Calculated properties

PBEsol+DMFT predicts that ordered RbVBr$_{1.5}$Cl$_{1.5}$ in Pm (remark: not the ground state) has a maximum PM-phase persistent d-shell moment of 2.954 μB and a largest instantaneous d-shell magnetic moment of 3.036 μB.
PBEsol+DMFT predicts that Ti$_{2}$CoIn in F$\bar{4}$3m has a maximum PM-phase persistent d-shell moment of 1.143 μB, a largest instantaneous d-shell magnetic moment of 1.913 μB and a quasi-particle mass in units of the bare band mass of 1.955.